Computed values

Within SevenNet-l3i5 (machine-learned potential), hexagonal ScNi2Sb(10-10) surface (space group P6_3/mmc, No. 194) (7.2 Å thick film) is found to have a surface energy γ of 1.53 J m⁻². Within r2SCAN+rVV10, orthorhombic Fe2PdAl2B2(100) surface (space group Cmmm, No. 65) (7.2 Å thick film) (remark: doubtful: it includes the strain energy of another functional's geometry) is found to have a surface energy γ of 2.80 J m⁻².